Simulation summary

crystal & symmetry & case & theory & remark & result \\
\hline
Sc₄Os₇Ge₆ & Im3̄m & neutral Sc-site vacancy (VSc), 34 atoms per supercell, pure elements as reference & BEEF-vdW & doubtful: it includes the strain energy of another functional's geometry & E_form 3.97 eV \\
CsGaS₃ & P2₁/c & Ga-site In (InGa), 1 out of 8 & MACE-MPA-0 (machine-learned potential) & - & ΔE_sub 0.63 eV \\
RaCd₂Sb₂ & P3̄m1 & - & OFR2 & doubtful: it includes the strain energy of another functional's geometry & ΔH_f -0.57 eV atom⁻¹ \\
HfTaS2Se2 & P2/m & - & rev-vdW-DF2 & - & mean atomic volume 21.8 Å³ per atom \\
GaB2P2Sb & P3m1 & - & PET-MAD-S 1.6 (machine-learned potential) & - & mean atomic volume 16.5 Å³ per atom \\
ordered Mg₀.₅Cd₀.₅S₀.₇₅Se₀.₂₅ & Cm & - & PBEsol+SOC & - & calculated widest band gap in the vicinity of the Fermi level 1.630 eV; calculated energy gap between occupied and unoccupied states 1.630 eV \\
ordered Hf₀.₅Ti₀.₅S₀.₂₅Se₁.₇₅ & P3m1 & neutral S antisite on the Se site (SSe) (site 5 of 7), supercell size: 36 atoms & r2SCAN+D3(BJ) & - & mean radial displacement of the defect's first coordination shell (positive outward) -0.032 Å; largest host-atom relaxation distance 0.033 Å \\
Ru₅Pt & P6̄2m & neutral Ru antisite on the Pt site (RuPt), ruthenium-rich, 36 atoms/cell & PBEsol & - & E_form -0.17 eV \\
IrPTe & P2₁3 & neutral Ir-site vacancy (VIr), 24 atoms per supercell, pure elements as reference & OFR2 & - & E_form 4.19 eV \\
Mg4Au2Ag3 & P-3m1 & - & r²SCAN & - & density of states N(E) averaged over approximately E_F ± 0.4 eV 0.257 states/eV per atom \\
Ti₂Nb₄N₃ & Cm & Nb-site Sb (SbNb) (site 3 of 3), 1 out of 12 & PBEsol & - & ΔE_sub 3.44 eV \\
Ca₂Pd₂Cu & Immm & (100) surface, 8.5 Å thin film & WC & - & density of states N(E) averaged over approximately E_F ± 0.2 eV 0.324 states/eV per atom \\